First-principles data

transition-state theory on r2SCAN+rVV10 run on amorphous HfO2 with 6.7 OH per 100 Å² of surface, reaction O-[C5H13O2Si]* + MoO2Cl2 → O-MoO2Cl* + [C5H13O2Si]Cl* at a full inhibitor layer of trimethoxy(propyl)silane (bound by Si(nPr)(OMe)3 + H* → SiC5H13O2* + CH4O; 2.5 per nm²), less one molecule per cell,, 1.19 nm² cell, gas at 10 Pa (remark: not checked against measurements; one patch of a glass that a learned potential made; with estimated vibrations) finished: log10 of the prefactor of the reaction from the adsorbed state in s⁻¹ at 400 °C = 13.2, log10 of the rate constant from the adsorbed state in s⁻¹ at 400 °C = 2.0
transition-state theory on r2SCAN+rVV10 run on clean W(110) surface, reaction Hf(NEtMe)4 → Hf(NEtMe)3* + NEtMe* (Hf(NEtMe)4 = tetrakis(ethylmethylamido)hafnium) at a full inhibitor layer of butanal (bound by butanal → C4H7O* + ½ H2; 4.0 per nm²), 1.48 nm² cell, gas at 10 Pa (remark: not checked against measurements; from a constrained structure, not a true saddle; the inhibitors move aside, over an unknown barrier; with estimated vibrations) finished: log10 of the prefactor of the reaction from the adsorbed state in s⁻¹ at 250 °C = 9.6, log10 of the rate constant from the adsorbed state in s⁻¹ at 250 °C = -28.9
transition-state theory on r2SCAN+rVV10 run on amorphous SiO2 with 4.1 OH per nm², reaction O-[C6H15Si]* + Hf(NMe2)4 → O-Hf(NMe2)3* + [C6H15Si]NMe2 (Hf(NMe2)4 = tetrakis(dimethylamido)hafnium) at a full inhibitor layer of butyl(dimethylamino)dimethylsilane (bound by SiMe2(nBu)(NMe2) + H* → SiC6H15* + C2H7N; 2.1 per nm²), less one molecule per cell,, 1.45 nm² cell, gas at 10 Pa (remark: not checked against measurements; an unconfirmed saddle; one patch of a glass that a learned potential made; the slab has a lower form; with estimated vibrations) finished: log10 of the prefactor of the reaction from the adsorbed state in s⁻¹ at 250 °C = 9.9, log10 of the rate constant from the adsorbed state in s⁻¹ at 250 °C = -8.8
transition-state theory on r2SCAN+rVV10 run on bare Ru(0001), reaction Ru(tmm)(CO)3 → Ru(tmm)(CO)2* + CO* (Ru(tmm)(CO)3 = tricarbonyl(trimethylenemethane)ruthenium) at a full inhibitor layer of trimethoxy(propyl)silane (bound by Si(nPr)(OMe)3 → SiC6H15O3* + ½ H2; 1.9 per nm²), 1.57 nm² cell, gas at 10 Pa (remark: not checked against measurements; from a constrained structure, not a true saddle; the inhibitors move aside, over an unknown barrier; the top may be a constrained point on the way into the layer; with estimated vibrations) finished: log10 of the prefactor of the reaction from the adsorbed state in s⁻¹ at 250 °C = 12.1, log10 of the rate constant from the adsorbed state in s⁻¹ at 250 °C = 1.1